Calculated properties

uptake of one C₂H₅NO₂ molecule by [Ti(OH)₄(H₂O)₂](aq) to produce [Ti(C₂H₄NO₂)(OH)₃(H₂O)](aq) with loss of 2 H₂O, ligand, in any protonation state: glycinate by LC-ωPBE-D3(BJ)/SMD//B3LYP-D4 with no outer waters (remark: not checked against measurements, and ωB97M-V/SMD's mean absolute error on binding constants is 8.1 log units) => log K at 25 °C 9.8
the aqueous equilibrium [B(OH)3] + C2H4O2 ⇌ [B(C2H3O2)(OH)2] + H2O, ligand, in any protonation state: acetate by ωB97M-V/SMD//B3LYP-D4 with no outer waters (remark: not checked against measurements, and ωB97M-V/SMD's mean absolute error on binding constants is 8.1 log units) => log K at 25 °C -5.2, standard Gibbs free energy of reaction at 25 °C 29.6 kJ/mol
the aqueous equilibrium [NbO(OH)4(H2O)]⁻ + C2H5NO2 ⇌ [NbO(C2H4NO2)(OH)3]⁻ + 2 H2O, ligand, in any protonation state: glycinate by ωB97M-V/C-PCM//B3LYP-D4 with no outer waters (remark: not checked against measurements, and ωB97M-V/SMD's mean absolute error on binding constants is 8.1 log units) => log K at 25 °C 8.9
aqueous equilibrium [NbO(O2)2(H2O)2]⁻ + H2O2 ⇌ [Nb(O2)3(H2O)]⁻ + 2 H2O, ligand, in any protonation state: peroxide by ωB97M-V/SMD//B3LYP-D4 with no outer waters (remark: not checked against measurements, and ωB97M-V/SMD's mean absolute error on binding constants is 8.1 log units) => log K at 25 °C 4.1, standard Gibbs free energy of reaction at 25 °C -23.3 kJ/mol
uptake of one C₂H₈O₇P₂ molecule by [Hf(OH)₄(H₂O)₂](aq) to produce [Hf(C₂H₅O₇P₂)(OH)(H₂O)₃](aq) with loss of 2 H₂O, ligand, in any protonation state: 1-hydroxyethane-1,1-diphosphonate by ωB97M-V/SMD//B3LYP-D4 with no outer waters (remark: not checked against measurements, and ωB97M-V/SMD's mean absolute error on binding constants is 8.1 log units) => log K at 25 °C 19.4, standard Gibbs free energy of reaction at 25 °C -110.6 kJ/mol
aqueous ligand substitution [WO₃(OH)]⁻ + H₂O₂ → [WO₂(O₂)(OH)]⁻ + H₂O, ligand, in any protonation state: peroxide by PBE0-D3(BJ)/SMD//B3LYP-D4 with no outer waters (remark: not checked against measurements, and ωB97M-V/SMD's mean absolute error on binding constants is 8.1 log units) => log K at 25 °C 4.3
aqueous ligand substitution [MoO₃(C₂H₄NO₂)(H₂O)]⁻ + C₂H₅NO₂ → [MoO₃(C₂H₄NO₂)(C₂H₅NO₂)]⁻ + H₂O, ligand, in any protonation state: glycinate by PBE0-D3(BJ)/SMD//B3LYP-D4 with 12 explicit outer waters (remark: not checked against measurements, and ωB97M-V/SMD's mean absolute error on binding constants is 1.8 log units) => log K at 25 °C -0.3
uptake of one C₆H₆O₃ molecule by [Ti(OH)₄(H₂O)₂](aq) to produce [Ti(C₆H₅O₃)(OH)₃(H₂O)](aq) with loss of 2 H₂O, ligand, in any protonation state: maltolate by DLPNO-CCSD(T)/CBS//B3LYP-D4 plus ωB97M-V/SMD solvation with no outer waters (remark: not checked against measurements, and ωB97M-V/SMD's mean absolute error on binding constants is 8.1 log units) => log K at 25 °C 10.9
uptake of one C₆H₆O₂ molecule by [WO₂(OH)₂(H₂O)₂](aq) to produce [WO(C₆H₄O₂)(OH)₂(H₂O)](aq) with loss of 2 H₂O, ligand, in any protonation state: catecholate by ωB97M-V/SMD//B3LYP-D4 with 12 explicit outer waters plus a DLPNO-CCSD(T) correction found without them (remark: not checked against measurements, and ωB97M-V/SMD's mean absolute error on binding constants is 1.8 log units) => log K at 25 °C 2.2
aqueous ligand substitution [TaO(OH)₄(H₂O)]⁻ + H₂O₂ → [Ta(O₂)(OH)₄(H₂O)]⁻ + H₂O, ligand, in any protonation state: peroxide by r²SCAN-D4/SMD//B3LYP-D4 with 12 explicit outer waters (remark: not checked against measurements, and ωB97M-V/SMD's mean absolute error on binding constants is 1.8 log units) => log K at 25 °C 7.4
the aqueous equilibrium [GeF3(OH)2]⁻ + HF ⇌ [GeF4(OH)(H2O)]⁻ by r²SCAN-D4/SMD//B3LYP-D4 with no outer waters (remark: not checked against measurements, and ωB97M-V/SMD's mean absolute error on binding constants is 8.1 log units) => log K at 25 °C 4.8
[TaO(OH)₃(H₂O)₂](aq) + CH₄N₂O(aq) = [Ta(CH₄N₂O)(OH)₅](aq) + H₂O, ligand, in any protonation state: urea by PBE0-D3(BJ)/SMD//B3LYP-D4 with 12 explicit outer waters (remark: not checked against measurements, and ωB97M-V/SMD's mean absolute error on binding constants is 1.8 log units) => log K at 25 °C 1.2